Task: estimate the RPBE on r2SCAN+rVV10 geometries result for a shorted capacitor of polar (Pca21) Hf0.5Zr0.5O2 (001) between Mo(110) electrodes (8 cation planes thick, ordered alloy, bcc Mo strained to fit the film, abrupt single-domain model, polarization counted from cubic fluorite, with 1/6 O removed for each outermost cation at its top interface, at the bottom electrode) (remark: the same calculation in r2SCAN+rVV10 missed its lab check; includes any change in the interface's bonding).
Answer: ferroelectric modulation of the electron barrier height (polarisation away from minus towards the electrode) 0.21 eV